Within r²SCAN (VASP), Li_i at the (0001) double Shockley stacking fault (2SSF) of type (6,2) in SiC (carborundum) in P63mc, hexagonal (4H structure, stacking in Zhdanov notation toward the Si-polar face, net charge +1, ΔE = E(site) − E(most stable bulk site on the polar fault's lower-energy side)) (remark: not checked against measurements; uncertain by about 0.01 eV from the potential step across the fault) is found to have a site energy (0.3 Å from the fault's middle towards the cation face, beside 4 C) of 0.135 eV, a site energy (0.3 Å from the fault's middle towards the anion face, beside 4 Si and 6 C) of 1.530 eV, a site energy (2.2 Å from the fault's middle towards the cation face, beside 4 Si and 6 C) of 1.595 eV, a site energy (2.2 Å from the fault's middle towards the anion face, beside 4 C) of 0.070 eV, a site energy (2.8 Å from the fault's middle towards the cation face, beside 4 C) of 0.200 eV and a site energy (2.8 Å from the fault's middle towards the anion face, beside 4 Si and 6 C) of 1.466 eV.
Tl on Ga's site at the coherent twin boundary on (111) in GaAs in F-43m (a rotation twin, charge 0, relative to its site in the bulk) was studied in r²SCAN (VASP) (remark: not checked against measurements), where its site energy (1.2 Å from the fault's middle towards the anion face, in hexagonal stacking) equals -0.035 eV, its site energy (2.0 Å from the fault's middle towards the cation face, in cubic stacking) equals -0.005 eV, its site energy (4.5 Å from the fault's middle towards the anion face, in cubic stacking) equals 0.004 eV and its site energy (5.3 Å from the fault's middle towards the cation face, in cubic stacking) equals 0.000 eV.
Within PBEsol on rescaled r²SCAN geometries (VASP), substitutional Sb on the Ge site at the (111) intrinsic stacking fault in Ge (germanium) in Fd-3m, cubic (0 charge state, dopant plus its carrier as at high doping levels, with respect to its bulk site) (remark: not checked against measurements) is found to have a site energy (0.4 Å from the fault's middle, in hexagonal stacking) of -0.065 eV and a site energy (2.9 Å from the fault's middle, in hexagonal stacking) of -0.043 eV.
Within RPBE on rescaled r²SCAN geometries (VASP), Pd on Al's site at the coherent twin boundary on (111) in Al in Fm-3m (relative to its site in the bulk) (remark: not checked against measurements) is found to have a site energy (0.0 Å from the fault's middle, in hexagonal stacking) of 0.016 eV, a site energy (2.3 Å from the fault's middle, in cubic stacking) of 0.075 eV and a site energy (4.6 Å from the fault's middle, in cubic stacking) of -0.020 eV.
Within PBEsol on rescaled r²SCAN geometries (VASP), Sb on Si's site at the extrinsic stacking fault on (111) in Si in Fd-3m (charge 0, with its carrier, as in a heavily doped crystal, relative to its site in the bulk) (remark: not checked against measurements) is found to have a site energy (1.2 Å from the fault's middle, in cubic stacking) of 0.003 eV, a site energy (2.0 Å from the fault's middle, in hexagonal stacking) of -0.031 eV and a site energy (4.3 Å from the fault's middle, in hexagonal stacking) of -0.035 eV.
Zn substituting for Ga at the (110) antiphase boundary in GaP (gallium monophosphide) in F-43m, cubic (after lateral translation from the ideal structure, q = -1, ΔE = E(defect at fault) − E(defect in bulk)) was studied in HSE06 on r²SCAN geometries (VASP) (remark: not checked against measurements; the reference site may not be converged), where its site energy (0.9 Å from the fault's middle, beside 3 P and 1 Ga) equals 0.273 eV and its site energy (2.9 Å from the fault's middle, beside 4 P) equals -0.078 eV.
Within RPBE on rescaled r²SCAN geometries (VASP), substitutional Ta on the Ru site at the (111) intrinsic stacking fault in Ru (elemental ruthenium) in Fm-3m, cubic (vs. its position in the bulk host) (remark: not checked against measurements) is found to have a site energy (1.1 Å from the fault's middle, in hexagonal stacking) of 0.205 eV, a site energy (3.2 Å from the fault's middle, in cubic stacking) of 0.048 eV and a site energy (5.4 Å from the fault's middle, in cubic stacking) of -0.044 eV.